Calculated properties

With DFT-PBEsol, we obtain for ferroelectric Pca21-phase Hf<sub>0.5</sub>Zr<sub>0.5</sub>O<sub>2</sub> with uncompensated V_O (1.56% of O sites) (ε = +2% (biaxial), (001) film, Hf<sub>16</sub>Zr<sub>16</sub>O<sub>63</sub> SQS supercell, uniform P reversal, oxygen moving across the cation planes via a Pbcm structure) (remark: not checked against measurements) a switching barrier of 139.2 meV per formula unit, an energy of the reversed state relative to the start, with the dopants left in place of -0.3 meV per formula unit and a spontaneous polarization (half the charge switched along c) of 68.4 μC/cm².
Calculations on the band of the Hf-N stretch of NH bonded to three Hf (mixed with the bend of NH bonded to three Hf; the higher in wavenumber of 2 such; one mode per cell) at the reacting site after the step N-H* + HfCl4 → N-HfCl3* + HCl on m-HfO<sub>2</sub>(001), aminated, with bridging NH<sub>2</sub> and bridging OH densities of 3.8 and 3.8 per nm² respectively (cell covering 1.1 square nanometres) with DFT-PBEsol (remark: not checked against measurements; the product may have lower forms) yield an infrared intensity (per cell, field normal to the surface) of 5.0 km/mol.
With hybrid DFT (HSE06), we obtain for Si<sub>Ga</sub>–Ti<sub>Ga</sub> in monoclinic Ga<sub>2</sub>O<sub>3</sub> (charge +1, spin 1/2, on the Ga site with 4 O at a mean 1.84 Å and the Ga site with 6 O at a mean 2.00 Å, about Cs symmetry, nucleus: Ga with 4 O at 1.83 to 1.87 Å, 3.46 Å from the atom with the most spin, mean of 2 alike) (remark: rough, as it's sensitive to the k-mesh; the isotropic part lacks core polarization) an isotropic ⁶⁹Ga hyperfine coupling a of 5.12 MHz and an axial ⁶⁹Ga hyperfine coupling b (A∥ = a + 2b) of 0.53 MHz.
Calculations on the reaction Ni(EtCp)2(g) + 5 CH3CH(CH3)OH(g) → Ni(s) + 5 CH3C(CH3)O(g) + 7 C2H4(g) with ωB97M(2) with measured sublimation enthalpies (remark: the same calculation in ωB97M-V missed its lab check) yield a reaction enthalpy at 298 K of 5.55 eV.
Calculations on the aqueous cleavage of the Zr-O bond of Zr(OH)F2-OZr(OH)3 (a cluster model of ZrO2) by H2O2 (keeping its O-O bond) (3 further explicit waters, etchant at 1 mol/L, a path on which the metal first binds the new group) with B3LYP-D4/C-PCM (remark: this method missed its lab check; the metal has fewer neighbors than in many solids, so may react far more easily than its film; the metal may hold too few waters; ωB97M-V's barriers on metals are below measured ones; forms with a further bridge, which can be much lower, were left out) yield a Gibbs energy rise at 25 °C (between the two points that set ωB97M-V's barrier) of 54.4 kJ/mol.
Calculations on a C atom (in C2H3O2; bonded to 2 O and C) of reacted acetic acid (split into C2H3O2 (on Zn) and H (on F)) on fluorinated wurtzite ZnO(0001), with 5.6 bridging F per nm² (0.92 nm⁻² coverage) with r²SCAN ΔSCF on r²SCAN+rVV10 geometries (remark: not checked against measurements; the slab has an unscreened polarization field; other products may be lower) yield an initial-state part of the C 1s shift (relative to C bonded to 2 O and C in gaseous AcOH) of 0.71 eV.
With harmonic transition-state theory on rev-vdW-DF2, we obtain for the reaction AlI3* → AlI2* + I* on Al/Ir-terminated IrAl(110) precovered with 2.9 PF3 per nm² (1.02 nm² cell) (remark: this method missed its lab check on clean surfaces' barriers; an adsorbed state may be short-lived; the saddle has no imaginary mode on a rigid slab; the layer rearranges into a higher form than its reference, and a lower one may exist; may be too fast, as any rise to the separated fragments isn't counted) a log10 of the forward rate constant in s⁻¹ (200 °C) of 11.9, a log10 of the forward rate constant in s⁻¹ (300 °C) of 12.0 and a log10 of the forward rate constant in s⁻¹ (400 °C) of 12.1.
With HSE06-D3(BJ)//r²SCAN+rVV10 with a CCSD(T) cluster correction, we obtain for the etch step (*O)3Si(OCH3) + HF(g) + HF(g) → (*O)2SiF(OCH3) + *OH + HF(g) (HF breaking the Si-O back bond, with a second HF as the proton's relay) on α-SiO<sub>2</sub> (cristobalite) (101) functionalized with 4.9 OCH<sub>3</sub> groups per nm² (computational cell spanning 1.63 nm² in the surface plane) (remark: not checked against measurements; a better way to the gas may need less) a desorption energy of the gaseous product of 0.34 eV.
With binary-encounter-Bethe (BEB) theory on G0W0 levels//ωB97X-D3(BJ), we obtain for gaseous Te(OH)(OiPr) (name: hydroxo(isopropoxo)tellurium) (remark: not checked against measurements) a total electron-impact ionization cross section at 10 eV of 0.520 Å², a total electron-impact ionization cross section at 12 eV of 1.25 Å², a total electron-impact ionization cross section at 15 eV of 3.08 Å², a total electron-impact ionization cross section at 20 eV of 6.90 Å², a total electron-impact ionization cross section at 30 eV of 12.3 Å² and a total electron-impact ionization cross section at 50 eV of 16.7 Å².
Calculations on a near-interface C_Si defect in SiO<sub>2</sub>/4H-SiC(1-100) (depth 1.3 Å on the 4H-SiC side of interface 2, 3C+1O coordination) with hybrid DFT (HSE06) (remark: one site in one model; one charge is only metastable; this method missed its lab check; includes rebonding) yield a vertical level above valence band of 4H-SiC (charge +1 to 0) of 1.43 eV, a relaxation energy after the vertical transition (charge +1 to 0) of 1.71 eV and a mass-weighted displacement ΔQ between the charge states (+1/0) of 3.3 amu^½ Å.
Calculations on the ligand transfer O* + MoF6 → O-MoF5* + F*, which hands F to a top Y atom (originally bonded to 5 O) on clean (111) surface of bixbyite Y<sub>2</sub>O<sub>3</sub> (simulation cell with a 1.94 nm² cross-section parallel to the surface) with HSE06-D3(BJ)//r²SCAN+rVV10 (remark: not checked against measurements; a higher saddle may lie on the way; its electronic state is in doubt; the barrier may be largely the molecule's release from another site) yield a reverse barrier of 0.59 eV.
Calculations on a Si vacancy near the interface of nitrided SiO2 on Si0.75Ge0.25(110) strained to Si (d<sub>int</sub> = 2.7 Å in Si<sub>0.75</sub>Ge<sub>0.25</sub> (interface #1), 1NN shell: 2 Ge, 2 Si) with hybrid DFT (HSE06) (remark: one site in one model; a nearby site is lower; a lower state of another sort isn't counted; the defect moves or rebonds away from this site; includes a wider rearrangement of the stack; its rebonding leaves an atom further out short of a bond; not converged with the cell's size; this method missed its lab check) yield an effective correlation energy U (charge +1) of 0.37 eV and an effective correlation energy U (charge 0) of 0.59 eV.
With HSE06-D3(BJ) on r²SCAN+rVV10 geometries, we obtain for a parallel bilayer of GeI2 midway between AbC AbC and AbC BcA stacking (anion positions in capital letters, lowest atomic plane first) (remark: not checked against measurements; sensitive to the layer spacing, which this method didn't relax) an energy relative to AbC AbC stacking of 25.52 meV per unit cell.
Calculations on the intermediate in the aqueous cleavage of the Si-O bond of Si(SiH3)3-OH (a cluster model of silicon) by acid hydrolysis with H3O⁺ (3 further explicit waters, etchant at 1 mol/L, associative path; at this point: adduct) with ωB97M-V/SMD//B3LYP-D4 yield a Si-O Wiberg bond order (bond to the leaving group) of 0.27, an intrinsic atomic orbital charge on the central Si of 0.37 e and an intrinsic atomic orbital charge on the leaving O of -0.72 e.
With PBEsol ΔSCF on r²SCAN+rVV10 geometries, we obtain for a C atom (bonded to O and 2 C, and to Ru of the surface; one of 2 alike) of intact adsorbed 2,2,6,6-tetramethyl-3,5-heptanedione (enol) on pristine ruthenium (0001) substrate (0.63 nm⁻² coverage) (remark: not checked against measurements) a core-level C 1s binding-energy shift (relative to C bonded to O and 2 C in gaseous Hthd, a mean over 2 such atoms, after adding the adsorbate-free surface's work function) of -1.95 eV.
Calculations on the intermediate in the aqueous cleavage of the Si-Si bond of Si(OH)3-SiH2CH3 (a cluster model of carbon-doped silicon) by HF (3 further explicit waters, etchant at 1 mol/L, associative path; at this point: adduct) with B3LYP-D4/C-PCM yield a Si-Si distance (bond to the leaving group) of 2.351 Å, a Si-F distance (new bond) of 1.787 Å and an angle between the new bond and the bond to the leaving group of 87 degrees.
With hybrid DFT (HSE06), we obtain for Ag at the Dy position in C-type dysprosia (at the 8a Wyckoff position with 6 O nearest neighbours, average distance 2.28 Å) (remark: less sure for a partly filled d or f shell; the host's gap may be too narrow) a transition level above valence band (+2/+1) of 0.65 eV, a transition level below conduction band (+2/+1) of 4.81 eV, a transition level above valence band (+1/0) of 1.07 eV, a transition level below conduction band (+1/0) of 4.39 eV, a transition level above valence band (0/-1) of 1.81 eV and a transition level below conduction band (0/-1) of 3.65 eV.
Calculations on non-crystalline Co<sub>50</sub>Mo<sub>50</sub> (melt-quenched, spin-polarised run started ferromagnetic) with LDA on PBEsol geometries (remark: a learned potential made the glass) yield a density of states at the Fermi level of 1.2 states/(eV atom).
With ωB97M-V//ωB97X-D3(BJ), we obtain for an intermediate of the gas-phase silylation Ir(acac)(cod) + SiHCl3 → Ir(SiCl3)(cod) + Hacac (singlet, whose only reacting bonds are the old Ir-O and the new Ir-Si; Hacac: acetylacetone (enol), acac: acetylacetonate, cod: 1,5-cyclooctadiene) (remark: not checked against measurements) an enthalpy at 298 K relative to the separated reactants of -94.2 kJ/mol.
Calculations on decomposition of SiCl<sub>4</sub>* to SiCl<sub>3</sub>* + Cl* on Ni/Si-terminated NiSi(111) preloaded with 6.9 Cl/nm² (1.16 nm² of surface per periodic cell) with RPBE//rev-vdW-DF2 (remark: the saddle has no imaginary mode on a rigid slab; the saddle is mainly another motion than the bond's breaking; the reactant is unbound in this method, so this means little) yield an activation barrier from the adsorbed reactant of 2.94 eV.
Calculations on a regular Si-Si bond with added OH near the interface of Si4O5N2 on Si(001) (1.0 Å into the Si from interface 1) with HISS (remark: one site in one model; a lower structure may be missing; the defect moves or rebonds away from this site; the same calculation in HSE06 missed its lab check) yield a transition level above valence band of Si (+1/-1) of 1.22 eV.
With DFT (r2SCAN), we obtain for a Bi<sub>Hf</sub> center in hafnon (HfSiO<sub>4</sub>) (M<sub>tot</sub> = 0 μ_B at q = +1, M<sub>tot</sub> = 1 μ_B at q = 0) (remark: such values missed their lab check) a relaxation energy (charge +1, from the geometry of charge 0) of 0.85 eV, a Huang Rhys factor (charge +1, from the geometry of charge 0) of 14, an effective phonon energy (charge +1, along the +1/0 configuration coordinate) of 51 meV, a relaxation energy (charge 0, from the geometry of charge +1) of 0.98 eV, a Huang Rhys factor (charge 0, from the geometry of charge +1) of 16 and an effective phonon energy (charge 0, along the +1/0 configuration coordinate) of 52 meV.
Calculations on a 6-atom Zn cluster on Ir(111) (lowest form found, unreacted with the surface) with RPBE (remark: the same calculation in r2SCAN+rVV10 missed its lab check; a larger cell may hold a lower, longer shape) yield an energy to split into adsorbed clusters of 4 and 2 atoms of 0.44 eV.
With ωB97X-D3(BJ), we obtain for the reactant complex of the gas-phase ligand exchange Pt(CH3)2(cod) + AlI3 → Pt(CH3)(cod)I + Al(CH3)I2 (singlet; cod: 1,5-cyclooctadiene) an entropy at 298 K and 1 bar relative to the separated reactants of -188.2 J/(mol K), a Pt-Al distance (additional bond between the two reactants) of 2.53 Å, a Pt-Al Mayer bond order (additional bond between the two reactants) of 0.55, a C-Al distance (additional bond between the two reactants) of 2.90 Å, a C-Al Mayer bond order (additional bond between the two reactants) of 0.13 and a total Hirshfeld charge on the first reactant's atoms of 0.39 e.